Calculated properties

With B3LYP-D4/C-PCM, we obtain for the Al-O bond-breaking reaction in aqueous etching of Al silicate by the F⁻ ion (cluster model Al(OH)₂(H₂O)-OSi(OH)₃) (3 extra explicit H2O, [etchant] = 1 M, incoming ligand coordinates to the metal first) (remark: this method missed its lab check; the metal has fewer neighbors than in many solids, so may react far more easily than its film; the metal may hold too few waters; ωB97M-V's barriers on metals are below measured ones; forms with a further bridge, which can be much lower, were left out) a ΔG at 25 °C from the lower to the upper of the two points defining the ωB97M-V barrier of 68.2 kJ/mol.
With B3LYP-D4/C-PCM, we obtain for the reaction of H₂O₂ with VO(OH)₂–OVO(OH)₂ (model compound for V₂O₅) in water that cleaves the V–O linkage but not the reagent's O–O bond (3 extra explicit H2O, [etchant] = 1 M, incoming ligand coordinates to the metal first) (remark: this method missed its lab check; the metal has fewer neighbors than in many solids, so may react far more easily than its film; the metal may hold too few waters; ωB97M-V's barriers on metals are below measured ones; forms with a further bridge, which can be much lower, were left out) a ΔG at 25 °C from the lower to the upper of the two points defining the ωB97M-V barrier of 31.2 kJ/mol.
With B3LYP-D4/C-PCM, we obtain for the aqueous reaction of H₃PO₄ with B(OH)₂-OSi(OH)₃ (a model cluster for borosilicate glass) that breaks the B–O bond (2 extra explicit H2O, [etchant] = 1 M, associative pathway) (remark: this method missed its lab check) a ΔG at 25 °C from the lower to the upper of the two points defining the ωB97M-V barrier of 46.2 kJ/mol.
Calculations on Si–C bond cleavage in the SiC or SiCO cluster model Si(OH)₃-C(SiH₃)₃ by F⁻ in aqueous solution (3 extra explicit H2O, [etchant] = 1 M, associative pathway) with B3LYP-D4/C-PCM (remark: this method missed its lab check) yield a ΔG at 25 °C from the lower to the upper of the two points defining the ωB97M-V barrier of 93.8 kJ/mol.
Calculations on Si–Ge bond cleavage in SiH₂(GeH₃)-GeH₃ (a cluster model of SiGe) by HF₂⁻ in aqueous solution (3 extra explicit H2O, [etchant] = 1 M, associative pathway) with B3LYP-D4/C-PCM (remark: this method missed its lab check; rough, as its top isn't a saddle; ωB97M-V's barriers for Ge and SiGe are far above those from measured etch rates) yield a ΔG at 25 °C from the lower to the upper of the two points defining the ωB97M-V barrier of 100.7 kJ/mol.
With B3LYP-D4/C-PCM, we obtain for the aqueous cleavage of the Si-N bond of Si(NHSiH3)2F-NHSiH3 (a cluster model of silicon nitride) by H2O2 (keeping its O-O bond) (3 extra explicit H2O, [etchant] = 1 M, associative pathway) (remark: this method missed its lab check; ωB97M-V's Si-N barriers are far below those from measured etch rates) a ΔG at 25 °C from the lower to the upper of the two points defining the ωB97M-V barrier of 74.6 kJ/mol.
Calculations on the aqueous reaction of H₃PO₄ with Si(OH)₃–NHSiF₃ (a molecular model of silicon nitride) to cleave the Si–N linkage (3 extra explicit H2O, [etchant] = 1 M, associative pathway) with B3LYP-D4/C-PCM (remark: this method missed its lab check; ωB97M-V's Si-N barriers are far below those from measured etch rates) yield a ΔG at 25 °C from the lower to the upper of the two points defining the ωB97M-V barrier of 64.3 kJ/mol.
With B3LYP-D4/C-PCM, we obtain for the aqueous oxidation of the Si-C bond of Si(OSiH3)3-CH3 (a cluster model of a low-k organosilicate) by H2O2 with F⁻ (3 further explicit waters, etchant at 1 mol/L, its parts already together, multistep oxidation) (remark: this method missed its lab check) a ΔG at 25 °C from the lower to the upper of the two points defining the ωB97M-V barrier of 144.7 kJ/mol.